Calculated properties

crystal, symmetry, case, method, remark, result
orthorhombic Ba2ScTaO6, #25, "+3% uniaxial strain along [100], other dimensions held", PBE, doubtful, hole mass (harmonic mean over directions) 1.778 m_e
GeV7C7Sn, P3m1, -, MACE-MPA-0 (machine-learned potential), -, volume 12 Å³/atom